Calculated properties

W_5/ML-MoTe2 (ML = monolayer) (lowest form found, unreacted with the surface) was studied in DFT (PBEsol) (remark: the same calculation in r2SCAN+rVV10 missed its lab check; rests on an intact structure that is metastable against reacting with the surface), where its ΔE of fission into supported clusters of size 3 and 2 equals 6.33 eV. a supported cluster of 5 platinum atoms on bare β-Mo2N(001) (lowest form found, unreacted with the surface) was studied in DFT (PBEsol) (remark: the same calculation in r2SCAN+rVV10 missed its lab check; rests on an intact structure that is metastable against reacting with the surface), where its ΔE of fission into supported clusters of size 3 and 2 equals 2.21 eV. Within r2SCAN+rVV10, Ir_5 cluster on α-cristobalite SiO2(101) functionalized with F at 4.9 per nm² (lowest form found, unreacted with the surface) (remark: this method missed its lab check; rests on an intact structure that is metastable against reacting with the surface) is found to have a ΔE of fission into supported clusters of size 3 and 2 of 5.01 eV.